DFT results

[HSE06 hybrid DFT] beta-arsenic telluride: calculated band gap = 0.41 eV; vs observed: As2Te3 (monoclinic, C2/m): band gap = 1.0 eV (0 K)
[r2SCAN meta-GGA] cesium orthotitanate in P4₂/nmc: net spin moment = 0.00 μ_B/atom
[r2SCAN meta-GGA] Ba₂Ni₂SnP(100) slab in Cmc2₁: WF = 1.29 eV
[r2SCAN meta-GGA] Zr₆Co₅As₇ in P3m1: volume per atom = 17.8 Å3/atom
[r2SCAN meta-GGA] AlZr₃N₂(101̄0) slab in P6₃/mmc (remark: on (10−10), next to Zr): kinetic barrier to dissociation of surface-bound H₂O with the r2SCAN meta-GGA = 0.30 eV, DFT-r2SCAN transition-state energy for bond cleavage in H₂O = -0.54 eV
[r²SCAN+rVV10] ordered Ga₀.₈₇₅Al₀.₁₂₅Sb in F4̄3m: shear elastic modulus = 34 GPa, modulus of elasticity = 86 GPa
[r2SCAN meta-GGA] KLiCe₂O₅ in I4/mcm: heat of formation = -2.98 eV atom⁻¹
[r²SCAN+rVV10] Li₄RuH₆ in P4/mnc: crystallographic density D_x = 2.22 g/cc, decomposition energy (negative if stable) = 10 meV atom⁻¹, E_coh = 2.95 eV atom⁻¹
[r2SCAN meta-GGA] Sc₄Ge₃ in I4̄3d: bulk modulus = 87 GPa
[RPBE] Ca2Hf3O8 in P-1, (201) surface: RPBE ΔE_ads(*H) = 0.78 eV
[r2SCAN meta-GGA] Mg2Ni3Ge in R-3m, interstitial C: interstitial carbon binding energy = -2.36 eV, relaxation volume Ω_rel of an interstitial carbon atom = 10.2 Å^3, Δμ_tot of the cell upon incorporation of a single C atom = 0.00 μB
[HSE06 hybrid DFT] Ba4Sr4Ca4H5F19 in C2: calculated band gap = 5.96 eV
[r²SCAN+rVV10] HgZn₆O₇ in C2: calculated band gap = 1.01 eV
[r²SCAN+rVV10] Rb7Sc15S18 in R-3: net spin moment = 0.00 μ_B/atom
[r²SCAN+rVV10] SrSnSe2 in R-3m: net spin moment = 0.00 μ_B/atom
[r²SCAN+rVV10] Ir₄As₃Se₅ in R3: heat of formation = -0.53 eV atom⁻¹
[r2SCAN meta-GGA] YFe₁₁Si in Pmma: crystallographic density D_x = 7.03 g/cc, decomposition energy (negative if stable) = 17 meV atom⁻¹, E_coh = 4.75 eV atom⁻¹, D(E_F) = 0.74 per eV per atom
[r2SCAN meta-GGA] ScCu₄P₂ in P4₂/mnm, Heᵢ center: Δμ_tot of the cell upon incorporation of a single He atom = 0.00 μB
[r²SCAN+rVV10] Li₂Pd₂In in R3̄m: shear elastic modulus = 21 GPa, modulus of elasticity = 57 GPa
[r²SCAN+rVV10] Sr₃GaN₃ in P2₁/c: calculated band gap = 2.15 eV
[the study of doping limits (r²SCAN, against HSE06's band edges)] ScS₂ in C2/m: n-type doping limit below the CBM = 0.23 eV
[r²SCAN+U+rVV10] FeO(ClO4) in C2/c: heat of formation = -0.45 eV atom⁻¹
[r²SCANh] Sr₂₃AgW₇ReO₄₈ in P1̄: calculated band gap = 2.54 eV
[r2SCAN meta-GGA] TlLaThTiO6 in P4/nmm: crystallographic density D_x = 7.77 g/cc, decomposition energy (negative if stable) = 61 meV atom⁻¹, E_coh = 6.67 eV atom⁻¹